Computed values

crystal & symmetry & system & method & remark & result \\
\hline
OH-terminated amorphous InGaZnO$_4$ (6.9 OH nm⁻²) & - & band of the symmetric C-H stretch of CH3 bonded to C (3 modes per cell) at the reacting site after the step O-H* + Si(OEt)4 → O-Si(OEt)3* + EtOH, cell covering 1.2 square nanometres & r²SCAN+rVV10 & such values missed their lab check in r2SCAN+rVV10; one small patch, and a learned potential made the glass; the product may have lower forms & mean harmonic wavenumber weighted by IR intensity 3006 1/cm; anharmonic wavenumber estimated from a Morse potential 2878 1/cm; harmonic band position after H → D exchange 2160 1/cm \\
adsorbate-free Mo(110) & - & band of the antisymmetric stretch of H bonded to Mo and Si (mixed with the symmetric stretch of H bonded to Mo and Si; 2 modes per cell) at the reacting site after the step SiH2Cl2 → SiH2Cl* + Cl*, cell covering 1.1 square nanometres & PBEsol & such values missed their lab check in r2SCAN+rVV10; the product may have lower forms & mean harmonic wavenumber weighted by IR intensity 861 1/cm \\
adsorbate-free Ir(111) & - & band of the antisymmetric C-H stretch of CH3 bonded to Ir (2 modes per cell) at the reacting site after the step Pt(MeCp)Me3 → Pt(MeCp)Me2* + Me*, cell covering 1.0 square nanometres & rev-vdW-DF2 & such values missed their lab check in r2SCAN+rVV10; other bonds also changed, which the equation doesn't show; the product may have lower forms & mean harmonic wavenumber weighted by IR intensity 3004 1/cm \\
hydroxylated α-cristobalite SiO$_2$(101) (single silanols, 4.9 OH/nm²) & - & band of the bend of OH bonded to Si (the lower in wavenumber of 2 such; one mode per cell) at the reacting site after the step Mg-O-H* + Hf(NMe2)4 → Mg-O-Hf(NMe2)3* + HNMe2 (earlier: MgCp2 binds at O-H and loses Cp as CpH, then H2O replaces the grafted group's Cp with OH, releasing CpH), cell covering 1.6 square nanometres & PBEsol & such values missed their lab check in r2SCAN+rVV10; the product may have lower forms & harmonic wavenumber 1027 1/cm \\
ferroelectric orthorhombic hafnium dioxide & - & silicon-vacancy pair (SiHf–VO), charge +2, at a 3-fold site of O, C1 symmetry, local vibrational mode: the highest of 2, mainly a stretch of O-Si & RPBE at r²SCAN's lattice & its lab check passed, but had no case like this; the structure may be metastable in r2SCAN & harmonic wavenumber 822 1/cm \\
β-Si3N4(0001) with 6.0 NH2 and 6.0 NH per nm² & - & loss peak (mostly the symmetric C-H stretch of CH3 bonded to N) in the infrared difference spectrum (after less before, reacting groups only, field normal to the surface, 20 cm-1 line width) of the step N-Hf(NH2)(NMe2)2* + NH3 → N-Hf(NH2)2(NMe2)* + HNMe2 (earlier: Hf(NMe2)4 binds at N-H and loses NMe2 as HNMe2, then NH3 replaces the grafted group's NMe2 with NH2, releasing HNMe2), 1.5 nm² cell & r²SCAN+rVV10 & such values missed their lab check in r2SCAN+rVV10; the product may have lower forms & harmonic wavenumber 2900 1/cm \\
wurtzite GaN & P63mc & B on Ga's site next to Cd on Ga's site, charge -1, C1 symmetry, local vibrational mode: the highest of 7, mainly a stretch of N-B & PBEsol at r²SCAN's lattice & - & harmonic wavenumber 828 1/cm \\
otherwise hydrogen-covered silicon (110) face & - & gain peak (mostly the Si-H stretch of SiH bonded to three Si; the higher in wavenumber of 2 such) in the infrared difference spectrum (after less before, reacting groups only, field normal to the surface, 20 cm-1 line width) of the step GaCl3(g) → GaCl2* + Cl* (at two bonded surface atoms (bare Si and bare Si)), cell covering 1.3 square nanometres & r²SCAN+rVV10 & the product may have lower forms & harmonic wavenumber 2180 1/cm \\
aluminium nitride (AlN) & - & boron-yttrium pair (BAl–YAl), charge 0, Cs symmetry, local vibrational mode: the 2nd highest of 3 & PBEsol at r²SCAN's lattice & may lie within the host's longitudinal optical band & harmonic wavenumber 935 1/cm \\